Calculated properties

## thermal ALD of NiSi on Ni/Si-terminated NiSi(111) from Ni(dmap)2, then SiCl4, then H2, doses: 10 Pa for 2 s then 100 Pa for 10 s then 100 Pa for 10 s, with 5 s purges, dmap: 1-dimethylamino-2-propoxide
a mean-field microkinetic model on rev-vdW-DF2 (worse than guessing on published processes) results
remark: this model missed its lab check; the precursor already loosens a ligand as it lands; the model has no sink for the precursor's carbon, so any that stays limits growth; saturation is unsure, as dense layers rebuild the surface; self-limited growth, off the film's composition
net Ni growth per cycle (300 °C): 1.9 atoms/nm²
net Ni growth per cycle (400 °C): 5.9 atoms/nm²

## TiSi2 [Fddd], free-standing 0.87 nm thick (111) film, with a the shortest axis and c the longest, 14 atomic layers, both faces Si-terminated and cut 0.28 Å above the next Si layer, with 4.4 N atoms/nm² adsorbed in an ordered layer on the top face, 300 K, current along [10-1]
r2SCAN results
remark: not checked against measurements
ballistic conductance per width (Fermi level shifted by -0.2 eV): 4.44 G₀/nm
ballistic conductance per width (Fermi level shifted by -0.1 eV): 4.16 G₀/nm
ballistic conductance per width (Fermi level shifted by +0.1 eV): 3.73 G₀/nm
ballistic conductance per width (Fermi level shifted by +0.2 eV): 3.93 G₀/nm

## amorphous In-Ga-Zn oxide (In:Ga:Zn = 3:1:1), O atom (neighbours Ga at 1.82 Å (which has 4 O), In at 2.09 Å (6 O), In at 2.09 Å (5 O)), defect-free, quenched sample 7, 1 eV broadening, energy scale calibrated to ZnO's measured peak
LAK with a full core hole on r2SCAN geometries results
remark: such values missed their lab check; a learned potential made the glass
onset of the O K-edge absorption (where the cross-section reaches 0.25 Mb): 532.05 eV
centroid of the O K-edge absorption (over 528 to 548 eV): 538.52 eV
peak energy of the O K-edge absorption (1st of 2 peaks): 533.8 eV
peak energy of the O K-edge absorption (2nd of 2 peaks): 538.6 eV

## bare monoclinic ZrO2(-111), F atom (bonded to S; one of 5 alike) of intact adsorbed SF6, coverage 0.75 per nm²
r2SCAN ΔSCF on r2SCAN+rVV10 geometries results
remark: its lab check passed, but had no case like this; less sure, as electrons probably drifted into a level that the hole pulls down
core-level F 1s binding energy (from the vacuum level of the adsorbate-free surface, calibrated to one measured line): 694.46 eV

## adsorbate-free amorphous InGaZnO4, one impact of a neutral 25 eV Cl atom, target at 0 K, bombarded at normal incidence, line of incidence 0.86 Å from O (2.0 Å below the surface) and 1.02 Å from Zn (2.0 Å below), depth zero at the highest host atom, negative on the vacuum side
r2SCAN molecular dynamics results
remark: one trajectory, not a mean; a learned potential made the glass
distance from the projectile to its nearest atom (at 32.7 fs): 1.46 Å
distance from the projectile to its nearest atom (at 49.4 fs): 1.85 Å
distance from the projectile to its nearest atom (at 101.9 fs): 1.80 Å
distance from the projectile to its nearest atom (at 143.1 fs): 1.89 Å
distance from the projectile to its nearest atom (at 185.1 fs): 1.67 Å
distance from the projectile to its nearest atom (at 269.7 fs): 1.75 Å

## hydroxylated wurtzite ZnO(0001) (5.6 bridging OH/nm²), C atom (in C6H16NSi; bonded to H, N and 2 C; one of 2 alike) of reacted SiH3(NiPr2) (split into C6H16NSi (on O) and H (on Zn)), coverage 0.92 × 10¹⁴ cm⁻²
HSE06 ΔSCF on r2SCAN+rVV10 geometries results
remark: its lab check passed, but had no case like this; the slab has an unscreened polarization field; the slab's own field lowers the top's lines by roughly 0.2 eV against the substrate's; other products may be lower
core-level C 1s binding energy (from the vacuum level of the adsorbate-free surface, calibrated to one measured line): 289.47 eV

## intermediate in the aqueous oxidation of the Si-H bond of Si(SiH3)2F-H (a cluster model of silicon) by ClO⁻, 3 further explicit waters, etchant at 1 mol/L, multistep oxidation; at this point: adduct
B3LYP-D4/C-PCM results
Si-H distance (bond to the leaving group): 1.487 Å
Si-O distance (new bond): 1.941 Å
angle between the new bond and the bond to the leaving group: 88 degrees

## near-interfacial oxygen vacancy in the HfO2/GaN(0001) system, depth 0.8 Å in a-HfO2 from interface 1 with the Ga face (0001) of GaN, site with 1 Ga and 2 Hf neighbours
HSE06 results
remark: one site in one model; a metastable level; includes a wider rearrangement of the stack; not converged with the cell's size; a lower structure may be missing; this method missed its lab check
transition level above valence band of GaN (+2/+1): 2.02 eV
transition level below conduction band of GaN (+2/+1): 1.19 eV
transition level above valence band of amorphous HfO2 (+2/+1): 3.03 eV
transition level below conduction band of amorphous HfO2 (+2/+1): 2.53 eV

## Si2Ta [P6222, #180], free-standing 1.2 nm thick (10-10) film, 17-layer slab, Si-terminated on both sides, outermost Si–Si interlayer spacing 0.66 Å before relaxation, transport along [0001] at 300 K
RPBE on rescaled r2SCAN geometries results
remark: not checked against measurements
ballistic conductance per width: 6.03 G₀/nm
ballistic conductance per cross-sectional area: 0.387 ×10¹⁵ S/m²
ratio to the bulk's ballistic conductance per area: 1.16
ratio to the bulk's conductivity (at the same constant relaxation time): 0.407

## fragmentation of surface-bound Al(CH3)3 into Al(CH3)2 and CH3 adsorbates on Al-terminated RuAl(100) after preadsorption of 13.0 × 10¹⁴ F atoms/cm², simulation cell of 1.07 nm² in the surface plane
harmonic transition-state theory on RPBE//rev-vdW-DF2 results
remark: the surface itself rearranges; the layer rearranges into a higher form than its reference, and a lower one may exist; an earlier saddle may be higher
log10 of the backward rate constant in s⁻¹ (300 °C, per site at unit coverages): 4.4

## near-interfacial Si_i defect in a SiO2/Si3N4 stack, depth 6.6 Å in amorphous Si3N4 measured from interface 2, 4 N bonds in the +4 charge state, 1 H + 2 N + 1 Si bonds in the -2 charge state
HISS results
remark: one site in one model; a metastable level in HSE06; includes a wider rearrangement of the stack; the defect moves or rebonds away from this site; not converged with the cell's size; its depth differs with its charge; the same calculation in HSE06 missed its lab check
transition level above valence band of amorphous Si3N4 (0/-1): 4.09 eV
transition level above valence band of amorphous Si3N4 (-1/-2): 3.58 eV

## the aqueous cleavage of the Si-Ge bond of Si(GeH3)(OH)2-GeH3 (a cluster model of SiGe) by HF, 2 further explicit waters, etchant at 1 mol/L, associative path
r2SCAN-D4/SMD//B3LYP-D4 results
remark: this method missed its lab check; the change with temperature is unreliable; ωB97M-V's barriers for Ge and SiGe are far above those from measured etch rates
log10 of the Eyring rate per bond in s⁻¹ (80 °C, 1 mol/L of etchant): 2.9

## the reaction SiH2Br* → SiHBr* + H* on Si-terminated Mo5Si3(110)
optB88-vdW//rev-vdW-DF2 results
remark: not checked against measurements
reaction energy (each species adsorbed separately): -0.08 eV

## AlN, defect pair of Mg on the Al site and Mg on the Al site, lowest-energy configuration for each charge state
DD-r2SCAN results
remark: not checked against measurements
transition level above valence band (0/-1): 0.97 eV
pressure coefficient of the transition level's height above the valence band (0/-1): -4 meV/GPa
pressure coefficient of the transition level's depth below the conduction band (0/-1): 48 meV/GPa

## clean (111) surface of iridium, band of the rock of CH3 bonded to Si (mixed with the antisymmetric Si-C stretch of CH3 bonded to Si; the 2nd highest in wavenumber of 3 such; 2 modes per cell) at the reacting site after the step SiMe3* → SiMe2* + Me* (earlier: SiMe3(NMe2) dissociates at its bond to NMe2), lateral cell size 1.0 nm²
rev-vdW-DF2 results
remark: such values missed their lab check in r2SCAN+rVV10; the product may have lower forms
harmonic wavenumber (intensity-weighted mean): 724 cm-1

## amorphous In-Zn-O with In:Zn = 1:3, O atom (bonded to 1 In and 3 Zn; 3.01 Å from the defect) at an O vacancy holding one H (charge +1; as H on metal; the missing O was bonded to 4 Zn; nearest metals Zn at 1.9 Å, Zn at 2.0 Å, Zn at 2.1 Å, Zn at 2.7 Å and Zn at 3.4 Å)
LAK on r2SCAN geometries results
remark: such values missed their lab check; a learned potential made the glass
quadrupole coupling C_Q of ¹⁷O: -1.76 MHz